Computed values

formula & space group & case & functional & result \\
\hline
triclinic FMgNSe$_2$Y$_2$ & P$\bar{1}$ & - & r2SCAN & volume per atom 18.9 Å³/atom \\
orthorhombic B$_4$Rh$_2$V$_3$ & Immm & - & r2SCAN & net spin moment 0.00 μB/atom \\
monoclinic HfHgS$_6$Sc$_2$ & C2/m & - & derived from HSE06, and from the study of doping limits (r2SCAN, against HSE06's band edges) & Fermi energy range ΔE$_F$ between the two doping limits 0.54 eV \\
tetragonal CeSb$_2$U & P4/mmm & - & r2SCAN & mass density 7.88 g/cc; decomposition energy (negative if stable) 66 meV atom⁻¹; cohesive energy E$_c$ 4.64 eV/atom; N(E$_F$) 1.77 per eV per atom \\
tetragonal AlW$_3$ & P4/mmm & - & r2SCAN & bulk modulus B 260 GPa \\
β-molybdenum disilicide & P6$_2$22 & - & HSE06 & computed energy gap 0.54 eV \\
cubic NiO$_8$Tc$_2$ & P2$_1$3 & - & r2SCAN+U & mass density 3.61 g/cc; decomposition energy (negative if stable) 15 meV atom⁻¹ \\
tetragonal Ge$_2$Ru$_2$Th(103) slab & I4/mmm & - & r2SCAN & γ$_{surf}$ 1.53 J/m^2 \\
orthorhombic sodium lanthanum titanate & Pmn2$_1$ & - & a fit to the RPA's screening (on r2SCAN's bands) & screening wave vector 1.41 Å⁻¹ \\
Pd4B & Pm & (001) surface & RPBE & O adsorption energy (RPBE) -0.13 eV; E$_{ads}$ of CO (RPBE) -1.22 eV; RPBE adsorption energy of O relative to that of CO 1.09 eV \\
rhombohedral Ca$_4$O$_5$Zn & R$\bar{3}$m & - & DD-r2SCANH with spin-orbit coupling & computed energy gap 6.17 eV \\
cubic GeLi$_2$Ni & F$\bar{4}$3m & - & r2SCAN & formation enthalpy -0.35 eV/atom \\
monoclinic silicon carbide & P2$_1$ & neutral silicon vacancy & r2SCAN & vacancy-induced Δμ$_{tot}$ 0.00 μB \\
triclinic Ga$_2$S$_3$TeZn & P1 & - & r2SCAN & formation enthalpy -0.75 eV/atom \\
tetragonal Cr$_6$FeMn$_5$N$_{12}$ & P4/mmm & - & r2SCAN & maximum local magnetic moment 3.30 μB; min(E$_{non}$-FM) − E$_{FM}$ -111 meV per magnetic atom \\
orthorhombic Er$_2$RhSi$_3$(001) slab & Fmmm & - & r2SCAN+rVV10 & γ$_{surf}$ 1.98 J/m^2 \\